Simulation summary

| crystal | symmetry | system | method | remark | result |
|---|---|---|---|---|---|
| AlI2_ads → AlI_ads + I_ads on aluminum-terminated theta-phase CuAl2(001) | - | - | rev-vdW-DF2 | this method missed its lab check | activation barrier from the adsorbed reactant 0.27 eV |
| α-Al2O3 | R-3c | C on Al's site, charge +1, C relaxed off the site, no free-carrier scattering, 1e20 defects/cm³, averaged over directions | HSE06 (partly with r²SCAN force constants) + T-matrix and Boltzmann transport | the same calculation in r2SCAN missed its lab check on dopants that give free carriers; the defect's scattering is probably a little low | reduction of the lattice thermal conductivity at 300 K 23 %; added thermal resistivity at 300 K 7.9 m K/kW |
| gaseous CF3CHO | - | partial pressure 10 Pa in 100 Pa of N2 | unimolecular rate theory on CCSD(T)//PBE0-D3(BJ) | the same calculation in ωB97M-V missed its lab check on main-group rates; faster routes may be missing | log10 of an upper bound on the total one-step unimolecular decomposition rate in s⁻¹ (100 °C) -29.7; log10 of an upper bound on the total one-step unimolecular decomposition rate in s⁻¹ (200 °C) -19.9; log10 of an upper bound on the total one-step unimolecular decomposition rate in s⁻¹ (300 °C) -13.6; log10 of an upper bound on the total one-step unimolecular decomposition rate in s⁻¹ (400 °C) -9.4; temperature at which an upper bound on the total one-step unimolecular decomposition rate reaches 0.01 s⁻¹ 710 °C |
| amorphous InGaZnO4 quenched at 3 K/ps | - | O atom (bonded to 1 In, 2 Ga and 1 Zn; 2.52 Å from the defect) at an O vacancy holding one H (charge +1; as H on metal; the missing O was bonded to 1 In, 1 Ga and 2 Zn; nearest metals Zn at 1.7 Å, Zn at 1.8 Å, Ga at 2.1 Å, In at 3.0 Å and Zn at 3.2 Å) | HSE06 on r²SCAN geometries | such values missed their lab check; a learned potential made the glass; includes a lasting rearrangement of the glass | quadrupole coupling C_Q of ¹⁷O -2.90 MHz |
| α-cristobalite SiO2(101) with 4.9 Q³ silanols/nm² | - | N atom (in C4H13N2OSn; bonded to 2 C and Sn; one of 2 alike) of the adsorbed product of the step O-Sn(NMe2)3* + H2O → O-Sn(NMe2)2(OH)* + HNMe2 (earlier: Sn(NMe2)4 binds at O-H and loses NMe2 as HNMe2), surface concentration Γ = 0.61 nm⁻² | r²SCAN on r²SCAN+rVV10 geometries | the product may have lower forms | Bader charge of N (ground state) -1.25 e; Bader charge of N (with the core hole, counting its charge) -1.16 e; adsorbate's gain of Bader electrons with the core hole (which overstates the charge transfer) 0.12; range of the initial-state N 1s shifts over the like atoms (highest less lowest) 0.33 eV |
| AlH(CH3)(a) → AlH(a) + CH3(a), Al3Sc(111), Al/Sc termination | - | - | rev-vdW-DF2 | - | Al-C distance in the transition state (breaking bond) 2.21 Å; magnitude of the transition state's imaginary frequency (rigid slab) 49 cm-1; zero-point correction to the forward barrier -0.05 eV |
| amorphous HfO2 film surface with an areal OH density of 6.7/nm² | - | reaction Hf(NEtMe)4 → HfC12H32N4(H)* (in which the surface's O-H bond parts, with what it took from the surface in brackets; Hf(NEtMe)4 = tetrakis(ethylmethylamido)hafnium) at a full inhibitor layer of (dimethylamino)trimethylsilane (bound by SiMe3(NMe2) + H* → SiC3H9* + C2H7N; 2.5 per nm²), less one molecule per cell,, surface cell area 1.19 nm² | HSE06-D3(BJ)//r²SCAN+rVV10 | not checked against measurements; one patch of a glass that a learned potential made | transition-state energy (relative to the separated reactants) -0.57 eV; shift of the transition-state energy by the inhibitor (inhibited less uninhibited surface, each at its best site) 1.18 eV |
| Ru(10-11): Ru(CH2C(CH)CH2)(CO)3* -> Ru(CO)3* + CH2C(CH)CH2* | - | - | harmonic transition-state theory on rev-vdW-DF2 | this method missed its lab check on barriers; a ligand is bound by another atom than usual; only an estimate, as no saddle converged | log10 of the backward rate constant in s⁻¹ (300 °C, per site at unit coverages) 8.5 |
| thermal ALD of Al3Ta on Al-terminated Al3Ta(110) using Ta(CH3)3Cl2 and then AlH(CH3)2 | - | doses: 10 Pa for 2 s then 100 Pa for 10 s, with 5 s purges | a mean-field microkinetic model on rev-vdW-DF2 (worse than guessing on published processes) | this model missed its lab check; growth from the precursor alone may be false; the model has no sink for the precursor's carbon, so any that stays limits growth; whether it grows is reversed if a metal atom can join or leave the film with one halogen; saturation is unsure, as dense layers rebuild the surface; no growth of Al3Ta, with solid TaC favoured; that may be false, as this functional puts deposition too far uphill; not yet steady | net Al growth per cycle (100 °C) 0.069 atoms/nm²; net Ta growth per cycle (100 °C) 0.037 atoms/nm² |
| the reaction SiCl2F* → SiClF* + Cl* on Si-terminated Mo3Si(110) | - | - | optB88-vdW//rev-vdW-DF2 | not checked against measurements | reaction energy (each species adsorbed separately) 0.23 eV |
| gaseous TaO(OH)3⁺ | - | doublet, cation of: trihydroxooxotantalum | ωB97X-D3(BJ) | - | lowest Hirshfeld spin population on one hydroxo ligand 0.00; highest Hirshfeld spin population on one hydroxo ligand 0.03 |
| AlCl3 adsorbed on bare CoSi2(111), ending in a Si-Co-Si trilayer | - | coverage 0.91 per nm², intact | vdW-DF2 | not checked against measurements; counts from the monomer, though the vapour can be largely dimers | adsorption energy (negative if bound) -0.65 eV |